First-principles data

Crystal	Space group	System	Theory	Energy relative to the unstrained cell [meV/atom]	Uniaxial stress, positive in tension [GPa]
ordered SnS<sub>1.25</sub>Se<sub>0.75</sub>	Cm, #8	uniaxial ε_[010] = +3%, ε<sub>⊥</sub> = 0	PET-OMAD-S+D3(BJ) (machine-learned potential)	6.875	3.243